Calculated properties

## pristine Mo(110), reaction HfCp(OMe)3 → Hf(OMe)3* + C5H5* (HfCp(OMe)3 = (cyclopentadienyl)trimethoxohafnium), 1.12 nm² cell
rev-vdW-DF2//r2SCAN+rVV10 results
remark: not checked against measurements
adsorbed-product state energy with respect to the isolated reactants: -3.28 eV

## decomposition of surface-bound CH2C(O)CHC(CH2)O to surface-bound CH2C(O)CHC(CH)O and H on Ru(0001) with 3.9 coadsorbed O atoms per nm², 1.02 nm² cell
optB88-vdW//rev-vdW-DF2 results
remark: not checked against measurements
reaction energy at infinite separation of the adsorbed species: 1.16 eV